Computed values

| Formula | Case | Functional | Remark | Valence band maximum relative to the vacuum above (at Γ) [eV] | Share of the valence band maximum on layer 1 from the bottom [%] | Share of the valence band maximum on layer 2 from the bottom [%] | Share of the valence band maximum on layer 3 from the bottom [%] | Share of the valence band maximum on layer 4 from the bottom [%] | Share of the valence band maximum on layer 5 from the bottom [%] |
|---|---|---|---|---|---|---|---|---|---|
| a 5-layer stack of WSe2 in AbA BaB AbA BaB AbA stacking | sites lettered from the bottom, anions in capitals | HSE06 on r2SCAN+rVV10 geometries | not checked against measurements | -5.245 | 5 | 26 | 38 | 26 | 5 |